{"compound": "TiRh8", "space_group": "I4/mmm", "system": "(110) surface, 11.4 Å film", "method": "r2SCAN", "work function [eV]": 4.80}
{"compound": "ScPdGa", "space_group": "P-6m2", "system": "(11-20) surface, 8.7 Å film", "method": "PBEsol", "work function [eV]": 4.30}
{"compound": "W5Mo3", "space_group": "R32", "system": "(10-10) surface, 6.1 Å film", "method": "r2SCAN+SOC", "work function [eV]": 4.47}
{"compound": "ZnNbF6", "space_group": "P312", "system": "(11-20) surface, 12.5 Å film", "method": "PBEsol", "work function [eV]": 4.90}
{"compound": "SrPd2InSn", "space_group": "P4/nmm", "system": "(100) surface, 7.0 Å film", "method": "HSE06", "work function [eV]": 3.64}
{"compound": "Ta3Ga2N(001)", "space_group": "No. 213", "system": "film thickness 3.5 Å", "method": "PBEsol", "work function [eV]": 4.04}
{"compound": "CoNi2(001)", "space_group": "No. 15", "system": "film thickness 12.0 Å", "method": "PBEsol", "work function [eV]": 5.19}
{"compound": "Au3Ag8", "system": "(100) film, t_film ≈ 9 Å, surface ∥ parent {510}_cubic, outermost Ag → Pd", "method": "LDA", "work function [eV]": 4.79}